When Na3Si17 (space group Fd-3m) is calculated with r2SCAN+rVV10, the formation energy is 0.00 eV per atom.
We ran DFT (PBE) on PdCrO2 (space group R-3m) and found that its K0 is 168 GPa.